DFT results

When an inhibitor layer of ethanol (bound by EtOH → C2H5O* + ½ H2) on bare W(110) (1.48 nm² cell) is calculated with r²SCAN+rVV10 (remark: this method missed its lab check on layers' densities and losses), the incremental reaction energy per molecule from 0 to 0.7 molecules per nm² is -1.84 eV, the incremental reaction energy per molecule from 0.7 to 1.3 molecules per nm² is -1.70 eV, the incremental reaction energy per molecule from 1.3 to 2.7 molecules per nm² is -1.72 eV, the incremental reaction energy per molecule from 2.7 to 3.4 molecules per nm² is -1.74 eV, the incremental reaction energy per molecule from 3.4 to 4.7 molecules per nm² is -1.51 eV and the incremental reaction energy per molecule from 4.7 to 5.4 molecules per nm² is -1.05 eV.
We ran rev-vdW-DF2//r²SCAN+rVV10 on the reaction H2O(g) → OH* + H* (dissociative adsorption; OH goes to the Si atom and H to the C atom) at an atom of a step's edge and a top atom bonded to it (bare Si and bare C) on 4H-SiC(000-1) with bilayer-height steps and H termination away from the reaction site (slab model with a 2.62 nm² lateral cell) (remark: r2SCAN+rVV10 missed its lab check on barriers) and found that its barrier height referenced to the adsorbed state is 0.10 eV, its energy of the transition state above the separated reactants is -0.72 eV and its reverse barrier height Eb,rev is 2.89 eV.
We ran ωB97M-V/SMD//B3LYP-D4 with 12 explicit outer waters on the aqueous species VO(C6H5O2)(OH)(H2O)2⁺ (octahedral, singlet, ligand bound by 1 phenolic O and 1 phenolic OH, protonated at coordinated phenolic O; ligand, in any protonation state: catecholate) and found that its total outer-water charge (IAO) is 0.54 e.
We ran r²SCAN on the hydrogen interstitial (H_i) in Ru (P63/mmc) (96-atom host supercell) (remark: not checked against measurements) and found that its site preference energy over off-center H in a vacant Ru site (any replaced atom returned to the bulk) is 2.34 eV.